DFT results

lead aluminum oxide PbAl2O4 (Ama2, orthorhombic) by DD-r2SCANH with spin-orbit coupling -> offset of the lowest direct gap above the band gap computed with DD-r²SCANH 0.00 eV
MgHgS2 (P-4m2) by DD-r2SCANH with spin-orbit coupling -> offset of the lowest direct gap above the band gap computed with DD-r²SCANH 0.00 eV